Computed values

When decohesion at a (111) layer of zirconium atoms substituting for copper in cubic Cu [No. 225] (1 Zr per 4 primitive in-plane unit cells (planar density 4.52 × 10¹⁴ cm⁻²), electrically neutral cell, fracture plane between layers initially 2.06 Å apart) is calculated with r2SCAN+rVV10 on r2SCAN geometries (remark: not checked against measurements), the rigid ΔW_sep per Zr atom (doped minus pure crystal) is -0.46 eV, the critical stress σc for rigid cleavage, estimated at the r²SCAN peak-stress opening is 21.5 GPa and the relative change in peak traction compared with the pure crystal, estimated at the r2SCAN peak opening is -10.5 %.